Computed values

According to r2SCAN, Ag1 Sc1 Se2 (#160) has a crystallographic density D_x of 5.42 g/cm^3, an energy relative to the most stable decomposition products of 8 meV per atom and a cohesive energy E_c of 4.26 eV atom⁻¹. As measured, Ag1 Sc1 Se2 (orthorhombic, AgErSe2 type, P212121) has a density of 5.33 g/cm³ (X-ray density). At the r2SCAN level, Bi1 Cl1 S1 (#62) shows a hole effective mass in the heaviest direction of 2.02 m_0, a hole density-of-states effective mass of 4.46 m_0, a VB1–VB2 splitting at the VBM of 0.00 eV and a minimum splitting between the top two valence bands near the VBM of 0.00 eV. According to r2SCAN, Li2RhSi2 (I4/mmm) has a highest Γ-point phonon frequency without LO–TO splitting of 547 1/cm and a lowest optic-mode frequency ω_opt,min of -17 1/cm. According to r2SCAN, Cd1 F1 H1 O1 (#19) has a magnetic moment per atom of 0.00 μB/atom. At the HSE06, on the structure from r2SCAN level, Bi1 F6 O1 Ta1 (#11) shows an optical dielectric constant ε_∞ calculated with HSE06 of 2.94. According to r2SCAN+rVV10, I1 N1 Ra2 (#164) has a volume of 33.3 Å^3/atom. According to anisotropic Eliashberg theory in r2SCAN, Sc4CS2 (Cmmm) has a Tc within anisotropic Migdal-Eliashberg theory at the r2SCAN level of 0.0 K. According to r2SCAN, C15 LaRu2 has a transport spin polarization (negative if minority spins dominate) of -18 %, a smallest principal value of the plasma frequency tensor of 3.84 eV, a largest principal plasma frequency of 3.84 eV, an electron mean free path–resistivity product λρ_0 of 13.3 10⁻¹⁶ Ω m², a ρ × λ (best axis) of 13.3 10⁻¹⁶ Ω m² and a resistivity–mean free path product along the least favorable axis of 13.3 10⁻¹⁶ Ω m².